Computed values

TiSi2O6 in the amorphous state, reaction Ti-O + NH3 → Ti-NH2 + H-O of one molecule with one Ti-O bond, at one 1.82 Å bond selected for a low transition-state energy, attacked Ti coordinated by 6 O, leaving O by 1 Si and 1 Ti, Ti–O–Si angle 140° by r²SCAN+rVV10 (remark: not checked against measurements; a learned potential made the glass; other bonds change too; the search is unsure in glasses with a metal) => relative energy ΔE of the reactant complex (free gas + empty glass = 0) -1.02 eV
SiO2(101) surface (α-cristobalite) bearing 4.9 OH/nm² as single silanols, reaction O-Mn(C5H5)* + H2O + H2O → O-Mn(OH)* + CpH + H2O (co-reactant's ligand exchange; following O-H* + MnCp2 → O-Mn(C5H5)* + CpH; the grafted Mn is bonded to one O and one OH of the surface), surface cell area 1.63 nm² by RPBE//r²SCAN+rVV10 (remark: r2SCAN+rVV10 missed its lab check on barriers; a higher saddle may lie on the way; a second program differs on some of this step's energies; the reference surface isn't in its lowest form; the reference surface relaxed to a lower form) => E_a (relative to the adsorbed state) 0.90 eV, transition state energy with respect to the isolated reactants 0.13 eV, E_a,rev (from adsorbed products) 0.66 eV, max(E_j − E_i) over all states i and later states j of the reaction path, including the desorbed state 0.90 eV
α-tin(II) oxide, H_i-Y_Sn pair, charge 0, atom: O with 3 Sn at 2.20 to 2.25 Å and 1 Y at 2.22 Å, 2.2 Å from the defect by HSE06 ΔSCF on r²SCAN geometries (remark: such values missed their lab check) => O 1s core-level shift relative to the perfect crystal 0.05 eV
cubic dysprosium(III) oxide, Nb_Dy, 8a site, CN = 6 (O), d_avg = 2.28 Å by r²SCAN with HSE06 band edges => upper limit of the stable charge-state range 2 e, lower limit of the stable charge states -1 e
amorphous GaZnO_x (Ga/Zn = 1/5), Ga atom (bonded to 4 O; 3.30 Å from the defect) at interstitial H (charge -1; as a hydroxyl; nearest metals Zn at 2.4 Å, Zn at 2.5 Å, Zn at 2.5 Å, Zn at 2.8 Å and Zn at 3.1 Å) by r2SCAN meta-GGA (remark: not checked against measurements; a learned potential made the glass; it may ionize in a larger cell; metals trap two of the electrons, and in HSE06 such forms are almost never as stable as charge +1; without the cell's charged background, about 0.2 eV higher per unit of positive charge; with the core hole its sign may differ) => Ga 1s binding energy shift in the initial-state approximation, relative to the Ga mean in the pristine film -0.09 eV, defect-induced initial-state shift in the Ga 1s binding energy of the same atom 0.02 eV
monoclinic HfO2(-111), bare before 0.8 nm⁻² of HBr was added, recoil ejection of HfBr from the surface, 22.89 eV recoil along the outward surface normal applied to HfBr as a unit, bridging ligands included, 6 Hf-O and 2 Br-Hf surface bonds, Hf 2.03 Å beneath the topmost atom, 1.31 nm² supercell, T = 0 K, single MD trajectory by r²SCAN molecular dynamics => potential energy change ΔV at 116.8 fs along the trajectory 12.53 eV, potential energy change ΔV at 142.3 fs along the trajectory 12.62 eV, potential energy change ΔV at 169.3 fs along the trajectory 13.29 eV, potential energy change ΔV at 200.8 fs along the trajectory 14.73 eV, potential energy change ΔV at 233.8 fs along the trajectory 16.02 eV, potential energy change ΔV at 269.8 fs along the trajectory 16.36 eV
surface-fluorinated bixbyite Y2O3(111) (F coverage: 9.3 atoms/nm²), etch step HF(g) → F (on 1 Y) + H (on 1 O) (HF splitting its H-F bond, starting over Y and O), surface unit cell of 1.94 nm² by HSE06-D3(BJ)//r²SCAN+rVV10 (remark: not checked against measurements; the surface has many forms, and lower ones may exist) => pre-reaction adsorption energy, negative for a bound state -0.70 eV, E(product) − E(separated reactants) -1.52 eV
amorphous InGaO_x (In/Ga = 2/1), O atom (bonded to 3 In; 3.64 Å from the defect) at an O vacancy (charge 0; the missing O was bonded to 2 In and 1 Ga; nearest metals In at 1.7 Å, In at 1.9 Å, Ga at 2.0 Å, In at 3.6 Å and In at 3.8 Å) by r2SCAN meta-GGA (remark: not checked against measurements; a learned potential made the glass; with the core hole its sign may differ) => O 1s binding energy shift in the initial-state approximation, relative to the O mean in the pristine film -0.10 eV, defect-induced initial-state shift in the O 1s binding energy of the same atom 0.05 eV